crystal & space group & system & theory & remark & result \\
\hline
In$_{5}$GaSe$_{6}$ & - & nanosheet & DFT-PBEsol & - & mean distance to the nearest neighbour 2.595 Å; height between the outermost atoms 5.723 Å; lattice constant a 3.933 Å; lattice constant b 23.87 Å; mean distance from Ga to its 4 nearest neighbours 2.519 Å; mean distance from In to its 4 nearest neighbours 2.664 Å \\
Pt3Au2Cu & C2/m & - & DFT-PBEsol & - & volume 15 Å³/atom \\
GeAsSe & Pnna & sheet, 1 layer & PBEsol+D3(BJ) & - & electron affinity 3.5 eV \\
Y$_{2}$Si$_{3}$N$_{4}$O$_{3}$ melilite & - & (100) surface plane, 3.8 Å thin film & PBE0@PBE & - & ionization energy 6.3 eV \\
monoclinic Th$_{3}$B$_{2}$C$_{3}$ & P2/m & - & DFT-r2SCAN & - & density of states within about 0.4 eV of the Fermi level 0.347 states/eV per atom \\
CuInP2Se6 & P-31c & sheet, 2 layers & PBE+D3 & - & ionization energy 5.6 eV \\
cubic Laves phase NbCr$_{2}$ & - & substitutional Mn impurity at the Cr site, on 1 of 16 sublattice sites & DFT-r2SCAN & doubtful & density of states within about 0.4 eV of the Fermi level 0.980 states/eV per atom \\
TaNbC2 & P4/mmm & - & DFT (LDA) & doubtful & density of states within about 0.4 eV of the Fermi level 0.325 states/eV per atom \\
hexagonal RbAg$_{4}$In$_{6}$ & P$\bar{6}$m2 & substitutional Hg impurity at the Ag site (9-fold site), doped with 25% mercury & r²SCAN+D3(BJ) & - & density of states within about 0.4 eV of the Fermi level 0.331 states/eV per atom \\
tetragonal In$_{4}$GaSb$_{5}$ & I$\bar{4}$m2 & (100) surface plane, 7.0 Å thin film & DFT-PBE & - & ionization energy 4.6 eV \\
CoO & - & (001) film, about 12 Å thick & DFT (LDA) & not the ground state & density of states within about 0.2 eV of the Fermi level 1.750 states/eV per atom; spin polarisation near the Fermi level -64.30 %; largest spin moment on one atom 2.415 μB \\
orthorhombic Ti$_{2}$IrNiSi$_{2}$ & Pmn2$_{1}$ & (100) surface plane, 7.4 Å thin film & DFT (LDA) & doubtful: it includes the strain energy of another functional's geometry & surface energy 2.8 J/m2 \\
trigonal PdAuCuSn$_{2}$ & P3m1 & (11$\bar{2}$0) surface plane, 6.7 Å thin film & DFT-PBEsol & - & surface energy 0.8 J/m2 \\
K3NaTe2O6 & P-3 & - & SCAN & - & hole mass (harmonic mean over directions) 2.032 m_e; energy of mixing from K2TeO3 and Na2TeO3 in the P-3 structure 10.10 meV/atom \\
AgInS2 & Pna21 & (010) surface, 8.2 Å film & SCAN & doubtful: it includes the strain energy of another functional's geometry & surface energy 0.4 J/m2 \\
diamond-cubic Ge & Fd$\bar{3}$m & neutral Ge interstitial, supercell size: 32 atoms, reference: pure elements & DFT-PBE & doubtful: it includes the strain energy of another functional's geometry & formation energy 4.0 eV \\